DFT results

Crystal & System & Functional & Remark & +1/-1 CTL referenced to the VBM of amorphous InGaZn$_4$O$_7$ [eV] \\
\hline
V_Zn decorated with H near the a-HfO$_2$/a-InGaZn$_4$O$_7$ interface & 2.2 Å deep in a-InGaZn$_4$O$_7$, measured from interface 1 & r2SCAN meta-GGA & one site in one model; a metastable level in HSE06; the glass itself may hold the carrier; the passivant doesn't stay bonded at the defect; the defect moves or rebonds away from this site; includes a wider rearrangement of the stack; its depth differs with its charge; the same calculation in HSE06 missed its lab check & 0.34 \\